| crystal | system | functional | remark | EB(Hf 4f7/2) (adsorbate-free surface E_vac = 0, calibrated to one experimental line) [eV] |
|---|---|---|---|---|
| bare monoclinic HfO2(001) | surface Hf atom (bonded to 6 O, and to N of the adsorbate; 0.6 Å below the adsorbate-free surface's top heavy atom) beside intact adsorbed HfCp(NMe2)3, coverage 0.95 per nm² | HSE06 ΔSCF on r²SCAN+rVV10 geometries | its lab check passed, but had no case like this; the surface is metastable, as it has a lower form; partly dissociated, with a bond stretched by over 18%; its calibration, in a metal, may not carry over; a bond of the surface opens; less sure for a transition metal in a compound | 21.89 |